| Crystal | Symmetry | Method | Remark | Computed band gap [eV] | lab value |
|---|---|---|---|---|---|
| Cd2BiI | I-42d, no. 122 | HSE06 | - | 0.6 | - |
| CaAgPuCl6 | P-31c, no. 163 | HSE06 | - | 3.5 | - |
| DyHoMgS4 | Imma | HSE06 | 4f levels left out | 2.7 | - |
| Ag6(BO4)(SO4) | I41/amd | HSE06 | - | 0.0 | - |
| ScCmO3 | Pnma, no. 62 | HSE06 | - | 5.7 | - |
| TlAg2RuCl8 | P2/m, no. 10 | HSE06 | - | 1.2 | - |
| Zr6IrPd5 | Immm, no. 71 | r²SCAN | - | 0.0 | - |
| SrMg4Pd | Pmma, no. 51 | r²SCAN | - | 0.0 | - |
| CaMnO2 | P2_1/m, no. 11 | HSE06 | - | 3.7 | - |
| Hf3PdPt2In2Al | Amm2, no. 38 | r²SCAN | - | 0.0 | - |
| Na2Cd3Cl8 | C2/m | r²SCAN+rVV10 | - | 4.3 | - |
| Ti2Ru3Sn | P4/mmm, no. 123 | HSE06 | - | 0.0 | - |
| BaNb2F11 | Ibam, no. 72 | HSE06 | - | 0.0 | - |
| C17H16HgO2S2 | P2_1, no. 4 | HSE06 | - | 3.0 | - |
| Hg2ZnO3 | Cmc2_1, no. 36 | HSE06 | - | 0.1 | - |
| Sr2InNbO6 | C2/m, no. 12 | HSE06 | - | 5.2 | - |
| Ag4Sn | I4/m, no. 87 | HSE06 | - | 0.0 | - |
| CaFe2(P2O7)2 | P-1, no. 2 | HSE06 | - | 3.8 | - |
| BaCaGeO4 | P2_1/m, no. 11 | HSE06 | - | 5.5 | - |
| Cs2PdBr3F | Amm2 | r²SCAN+rVV10 | - | 1.6 | - |
| CuC2O2N2H10Cl2 | P-1, no. 2 | r²SCAN+rVV10 | - | 1.5 | - |
| V3Al | Fm-3m | HSE06 | - | 0.9 | V3Al (A15, Pm-3n): band gap 0 eV (a metal, no gap) |
| NiRu3Rh2 | P-1, no. 2 | HSE06 | - | 0.0 | - |
| CeZnSiH | P3m1 | HSE06 | - | 0.1 | - |